Computed values

r²SCAN predicts that SrSc2Si3O10 [P21/m] has a pressure derivative of the highest mode frequency of 3.6 cm-1/GPa, a Grüneisen parameter γi of the highest-wavenumber mode of 0.39, a min. Grüneisen γ (modes ≥ 50 cm-1) of -1.4 and a K of 116 GPa.